Calculated properties

MgMnTe₂ (space group #164) | DFT-PBE (remark: not the ground state) | net magnetic moment: 1.25 μB per atom